{"formula": "h-boron nitride", "case": "H–H defect pair (H_i–H_i), at the measured lattice, charge +1, spin 1/2, about Cs symmetry, nucleus: N with 1 H at 1.03 Å and 3 B at 1.52 to 1.56 Å, 2.28 Å from the atom with the most spin", "xc": "HSE", "remark": "this charge is never the stable one", "¹⁴N Fermi contact hyperfine constant [MHz]": 17.4, "¹⁴N dipolar HFCC A_dip (A∥ = A_iso + 2A_dip) [MHz]": 1.56, "¹⁴N NQCC [MHz]": 1.65, "asymmetry of the EFG tensor": 0.22, "spin-up minus spin-down electron count in the atom's Voronoi cell [electrons]": 0.025, "local s-channel spin population (PAW-sphere projection) [electrons]": 0.006}
{"formula": "4H-silicon carbide", "sg": "P63mc, #186", "case": "N–vacancy defect pair (N_C–V_Si), 4H polytype, charge -1, spin 1, on the hexagonal site of C and the quasi-cubic site of Si, about Cs symmetry, nucleus: N with 3 Si at 1.76 to 1.77 Å, part of the defect, 3.46 Å from the atom with the most spin", "xc": "PBEsol on HSE06 geometries", "¹⁴N Fermi contact hyperfine constant [MHz]": -0.51, "¹⁴N dipolar HFCC A_dip (A∥ = A_iso + 2A_dip) [MHz]": -0.02, "¹⁴N NQCC [MHz]": -2.47, "spin-up minus spin-down electron count in the atom's Voronoi cell [electrons]": 0.004}
{"formula": "wurtzite AlN", "sg": "P63mc", "case": "B on Al's site next to a vacancy of Al, charge 0, spin 3/2, about C1 symmetry, nucleus: N with 3 Al at 1.86 to 1.88 Å, 3.51 Å from the atom with the most spin", "xc": "DD-PBE0 on HSE06 geometries", "¹⁴N Fermi contact hyperfine constant [MHz]": 10.2, "¹⁴N dipolar HFCC A_dip (A∥ = A_iso + 2A_dip) [MHz]": 10.9, "¹⁴N NQCC [MHz]": 4.74, "spin-up minus spin-down electron count in the atom's Voronoi cell [electrons]": 0.714}
{"formula": "gallium nitride (GaN)", "case": "Fe–vacancy defect pair (Fe_Ga–V_Ga), charge -3, spin 5/2, about C1 symmetry, nucleus: N with 1 Fe at 1.83 Å and 2 Ga at 1.85 to 1.86 Å, 1.83 Å from the atom with the most spin", "xc": "r2SCAN on HSE06 geometries", "remark": "in a test radical the isotropic part was over 25% off the all-electron value", "¹⁴N Fermi contact hyperfine constant [MHz]": 8.81, "¹⁴N dipolar HFCC A_dip (A∥ = A_iso + 2A_dip) [MHz]": 1.38}
{"formula": "baddeleyite (zirconium dioxide)", "case": "N–vacancy defect pair (N_O–V_O), charge 0, spin 1/2, on the O site with 4 Zr at a mean 2.21 Å and the O site with 3 Zr at a mean 2.09 Å, about C1 symmetry, nucleus: N with 4 Zr at 2.09 to 2.24 Å, part of the defect, 4.41 Å from the atom with the most spin", "xc": "PBEsol on HSE06 geometries", "¹⁴N Fermi contact hyperfine constant [MHz]": 0.52, "¹⁴N dipolar HFCC A_dip (A∥ = A_iso + 2A_dip) [MHz]": 1.31, "¹⁴N NQCC [MHz]": -0.62, "spin-up minus spin-down electron count in the atom's Voronoi cell [electrons]": 0.051}
{"formula": "orthorhombic disilicon dinitride oxide (Si2N2O)", "sg": "Cmc21, #36", "case": "vacancy–H defect pair (V_Si–H_i), charge -2, spin 1/2, about C1 symmetry, nucleus: N with 3 Si at 1.72 to 1.75 Å, 2.65 Å from the atom with the most spin", "xc": "r2SCAN on HSE06 geometries", "remark": "in a test radical the isotropic part was over 25% off the all-electron value", "¹⁴N Fermi contact hyperfine constant [MHz]": 10.7, "¹⁴N dipolar HFCC A_dip (A∥ = A_iso + 2A_dip) [MHz]": 4.99}
{"formula": "beta-silicon nitride", "sg": "P63/m, #176", "case": "Si vacancy, charge -1, spin 1/2, about C1 symmetry, nucleus: N with 2 Si at 1.63 Å, 3.18 Å from the atom with the most spin", "xc": "r2SCAN on HSE06 geometries", "remark": "in a test radical the isotropic part was over 25% off the all-electron value", "¹⁴N Fermi contact hyperfine constant [MHz]": 10.5, "¹⁴N dipolar HFCC A_dip (A∥ = A_iso + 2A_dip) [MHz]": 2.39}
{"formula": "zinc-blende Si0.5Ge0.5", "sg": "F-43m, #216", "case": "Si-site N, an ordered alloy, charge 0, spin 1/2, about Td symmetry, nucleus: N with 4 Ge at 2.11 to 2.13 Å, part of the defect, 2.11 Å from the atom with the most spin", "xc": "DD-PBE0 on HSE06 geometries", "¹⁴N Fermi contact hyperfine constant [MHz]": 204, "¹⁴N dipolar HFCC A_dip (A∥ = A_iso + 2A_dip) [MHz]": 0.00, "¹⁴N NQCC [MHz]": 0.00, "spin-up minus spin-down electron count in the atom's Voronoi cell [electrons]": 0.085}
{"formula": "monoclinic gallium(III) oxide", "case": "N–vacancy defect pair (N_O–V_O), charge 0, spin 1/2, on the O site with 3 Ga at a mean 1.91 Å and the O site with 4 Ga at a mean 2.01 Å, about Cs symmetry, nucleus: N with 4 Ga at 1.91 to 1.98 Å, part of the defect, 4.16 Å from the atom with the most spin", "xc": "r2SCAN on HSE06 geometries", "remark": "this charge is never the stable one; in a test radical the isotropic part was over 25% off the all-electron value", "¹⁴N Fermi contact hyperfine constant [MHz]": 13.3, "¹⁴N dipolar HFCC A_dip (A∥ = A_iso + 2A_dip) [MHz]": 1.51}
{"formula": "α-quartz silica", "sg": "P3221, #154", "case": "Al–N defect pair (Al_Si–N_O), charge +1, spin 1/2, about C1 symmetry, nucleus: N with 1 O at 1.34 Å, 1 Si at 1.82 Å and 1 Al at 1.92 Å, part of the defect and with the most spin", "xc": "HSE", "¹⁴N Fermi contact hyperfine constant [MHz]": 35.4, "¹⁴N dipolar HFCC A_dip (A∥ = A_iso + 2A_dip) [MHz]": 35.4, "spin-up minus spin-down electron count in the atom's Voronoi cell [electrons]": 0.666, "local s-channel spin population (PAW-sphere projection) [electrons]": 0.021, "site-projected net spin of p character (PAW sphere) [electrons]": 0.443}